Calculated properties

Mg2SnGeN4 in Pc by PBE -> effective mass of electrons 0.19 m₀
L12 Ni<sub>3</sub>Mn(111) surface in Pm-3m, No. 221, 8.2 Å film by PBEsol -> D(E) averaged from about 0.2 eV below to about 0.2 eV above E<sub>F</sub> 1.138 states/eV per atom, spin polarization near the Fermi level -24.51 %, largest local magnetic moment (spin contribution) 3.564 Bohr magnetons